Simulation summary

formula  symmetry  theory  heat of formation [eV atom⁻¹]
tetragonal Al₂InY  P4/mmm  r²SCAN  -0.43
monoclinic CCa₂I₂N₂  C2/m  rev-vdW-DF2  -1.26
tetragonal GeSe₄Zn₂  I-4  r²SCAN  -0.61
cubic BaMgO₆Ta₂  Fm-3m  r²SCAN  -2.76
monoclinic potassium dimolybdate  P2₁/c  r²SCAN  -2.23
orthorhombic B₄C₄Nb₇  Immm  r2SCAN+rVV10  -0.78
BeAuScSe3  P-3m1  r²SCAN  -1.10
hexagonal AcP₃Pa₂Pt₃  P-6m2  r²SCAN  -1.32